First-principles data

Task: estimate the r2SCAN result for the 193Ir Mössbauer effect in TiIrPdAl [I-4m2].
Answer: Ir Mössbauer ΔE_Q -1.68 mm/s, EFG tensor eigenvalue V_zz for Ir -10.9 ×10²¹ V/m² and Ir quadrupolar asymmetry parameter η_Q 0.00

Q: What does r2SCAN with spin–orbit coupling give for ZrWO4 [I41/amd]?
A: The μ_orb of W (spins ∥ c) is -0.220 μ_B, the μ_orb of O (spins ∥ c) is 0.006 μ_B, the local orbital moment on W for spin quantisation along the a axis is -0.206 μ_B and the local orbital moment on O for spin quantisation along the a axis is 0.006 μ_B.

Task: estimate the HSE06 result for Cu_Al in AlN glass (remark: this method missed its lab check in oxides; a learned potential made the glass).
Answer: standard deviation of the site distribution of vertical levels for the 0 to -1 transition, referenced to the valence band top 0.41 eV, standard deviation of the site distribution of vertical levels for the -1 to -2 transition, referenced to the valence band top 0.59 eV and standard deviation of the site distribution of vertical levels for the -2 to -1 transition, referenced to the valence band top 0.35 eV

Task: estimate the r2SCAN result for Zr3AuS [Cmcm].
Answer: spectral width of the indefinite-permittivity range 0.00 eV

Task: estimate the r2SCAN result for Ca2RhAuN [P4/mmm].
Answer: EFG tensor eigenvalue V_zz for Au -2.82 ×10²¹ V/m², Au quadrupolar asymmetry parameter η_Q 0.00, size of the Au NMR quadrupolar coupling C_Q 37.2 MHz and highest-frequency Au NQR line 18.6 MHz

Q: What does r2SCAN+rVV10 give for CdSnP2(101) grown on AgAlSe2(101)?
A: The interface dipole potential step is -0.46 eV.

Q: What does r2SCAN+rVV10 give for BaPdNpTe3 [P21/m]?
A: The formation energy with SOC is -1.288 eV/atom.

Task: estimate the r2SCAN with spin–orbit coupling result for conduction electrons in δ-Sb2Te (remark: The undoped crystal's own electrons and holes change the coefficient by 10 μV/K or more up to 10¹⁹ per cm³ at 300 K, up to 10²⁰ at 600 K and up to 10²⁰ at 900 K, and the second set's often at heavier doping and lower temperature too. Those values, of which some even have their sign reversed, hang on the gap, and on giving electrons and holes the same relaxation time. r2SCAN can close a real gap).
Answer: maximum S²σ/τ at 600 K 88 ×10¹⁰ W/(m K² s) and maximum S²σ/τ at 900 K 130 ×10¹⁰ W/(m K² s)

Task: estimate the r2SCAN result for CaLa3O4Se3 [Amm2].
Answer: daylight transmittance of a 10 nm film 73 %

Task: estimate the r2SCAN result for Ba5IrAg [C2/c].
Answer: EFG tensor eigenvalue V_zz for Ir -6.19 ×10²¹ V/m², Ir quadrupolar asymmetry parameter η_Q 0.64, size of the Ir NMR quadrupolar coupling C_Q 122 MHz and highest-frequency Ir NQR line 65.1 MHz

Q: What does HSE06 give for BiCo2O6 [P-31m]?
A: The calculated band gap E_g is 0.72 eV.

Q: What does r2SCAN+rVV10 give for NiAl(110) on top of LaOCl(001)?
A: The separation between the metal and substrate slabs is 3.31 Å.

Q: What does r2SCAN+rVV10 give for P21 Te2O5(001) on F-43m BP(110)?
A: The interface dipole barrier is -0.32 eV.

Task: estimate the HSE06 with spin–orbit coupling result for hole transport in Bi4Te3S3 [R3m].
Answer: thermoelectric power at 300 K and a carrier density of 1e+21 cm⁻³ 44 μV/K

Q: What does r2SCAN give for Cu3Ga [I4/mmm]?
A: The dip position in the reflection spectrum is 430 nm and the reflectance at the dip minimum is 51 %.

Task: estimate the HSE06 result for O vacancy in amorphous Si2N2O (mean over sites) (remark: this method failed its lab check in oxides; a learned potential made the glass).
Answer: ε(2+/1+) − E_v 0.75 eV and ε(2+/0) − E_v 0.75 eV

Task: estimate the r2SCAN result for Ca3Rh2Ge3O12 [Ia-3d] (at 300 K).
Answer: κ_ph 8.5 W m-1 K-1, lattice thermal conductivity without isotope scattering 8.5 W m-1 K-1, phonon thermal conductivity for a grain size of 100 nm 5.2 W m-1 K-1, lattice heat diffusivity 3.3 mm²/s, volumetric heat capacity at constant volume 2.61 MJ/(m³ K) and heat-capacity-weighted anharmonic linewidth (% of frequency) 1.1

Q: What does r2SCAN give for the 193Ir Mössbauer effect in KIrZnH6 [P312]?
A: The Ir Mössbauer ΔE_Q is 0.56 mm/s, the EFG tensor eigenvalue V_zz for Ir is 3.62 ×10²¹ V/m² and the Ir quadrupolar asymmetry parameter η_Q is 0.00.

Task: estimate the r2SCAN result for BaAu4In4 [P42/nmc].
Answer: size of the Au NMR quadrupolar coupling C_Q 157 MHz and highest-frequency Au NQR line 79.3 MHz

Q: What does r2SCAN with HSE06 band edges give for O_F in Ag2HfF6 [P-62m] (3f position, fractional coordinates 0.23, 0, 0) (remark: further charges may be stable)?
A: The classical barrier for nonradiative electron capture in the 0 charge state is 0.23 eV.

Task: estimate the r2SCAN+rVV10 with HSE06 band edges result for the PbS(100)/AlInAs2(001) [zincblende (100)] interface (remark: this method missed its lab check).
Answer: conduction band offset E_c(PbS) − E_c(AlInAs2) -0.99 eV

Q: What does revTPSS give for kyawthuite (BiSbO4)?
A: The calculated E_g (direct) is 3.01 eV.

Task: estimate the r2SCAN with spin–orbit coupling result for CaVGe3 [P63/mmc].
Answer: magnetocrystalline anisotropy energy per unit volume 0.017 MJ/m³ and MAE 0.0097 meV per magnetic atom

Task: estimate the r2SCAN with spin–orbit coupling result for Zr2Mo3Cr [R-3m].
Answer: μ_orb of Zr (spins ∥ c) -0.012 μ_B and local orbital moment on Zr for spin quantisation along the a axis -0.010 μ_B

Q: What does r2SCAN+U give for Rb2MgCrF6 [I4/mmm]?
A: The electron occupation of the 4p subshell per rubidium atom is 6.0, the occupied Rb 4p band centre relative to the VBM is -10.72 eV, the electron occupation of the 3d subshell per chromium atom is 4.3, the occupied Cr 3d band centre relative to the VBM is -1.61 eV, the electron occupation of the 2p subshell per fluorine atom is 5.8 and the occupied F 2p band centre relative to the VBM is -5.40 eV.

Q: What does r2SCAN give for Ir2In2B [Immm]?
A: The B quadrupolar asymmetry parameter η_Q is 0.15.

Task: estimate the r2SCAN result for the 193Ir Mössbauer effect in Bi2ScIrO8 [Cmmm].
Answer: Ir Mössbauer ΔE_Q 2.55 mm/s, EFG tensor eigenvalue V_zz for Ir 15.8 ×10²¹ V/m² and Ir quadrupolar asymmetry parameter η_Q 0.54

Task: estimate the r2SCAN result for ZrIrZn11 [C2/m].
Answer: EFG tensor eigenvalue V_zz for Ir 3.90 ×10²¹ V/m² and Ir quadrupolar asymmetry parameter η_Q 1

Task: estimate the r2SCAN result for TiV2O7 [Pa-3].
Answer: polaron effective mass m*_p (electron) 1.5 m_e

Q: What does r2SCAN with spin–orbit coupling give for H-phase Ti2CS (remark: The undoped crystal's own electrons and holes change the coefficient by 10 μV/K or more up to 10²¹ per cm³ at 300 K, up to 10²¹ at 600 K and up to 10²¹ at 900 K, and the second set's often at heavier doping and lower temperature too. Those values hang on the overlap, and on giving electrons and holes the same relaxation time. r2SCAN can close a real gap)?
A: The σ_a/τ (undoped, 300 K) is 160 ×10¹⁸ per Ω m s.

Q: What does r2SCAN give for Pt2MnSi [Cmcm]?
A: The energy of the lowest plasmon mode is 16.56 eV and the spectral width of the indefinite-permittivity range is 0.00 eV.

Q: What does r2SCAN+rVV10 give for Ni3Sn4(100) grown on AsS2(100) (remark: this method failed a lab check: work of separation)?
A: The work per unit area to separate the interface into two free surfaces is 1.35 J/m².